Calculated properties

[GGA-PBE] NaLi3V4O12 (C2) (remark: doubtful: the cell and its end members may not have kept one structure): mixing enthalpy with respect to C2/c NaVO3 and C2/c LiVO3 = -0.187 meV per atom